First-principles data

An inhibitor layer of 3-hexyne (bound by hexyne + H* → C6H11*) on TiN(111) + 1 ML O (next-layer N sites) + 1/3 ML H (on O) (A = 1.62 nm², θ = 0.6 molecules nm⁻²) was studied in r2SCAN+rVV10, where its mean d(C-O) of the bonds to the surface equals 1.41 Å, its mean charge of a molecule's largest adsorbed fragment from Bader analysis equals 0.61 e and its dipole moment change per cell with respect to the uninhibited surface (positive end outward = positive) equals 0.04 e Å.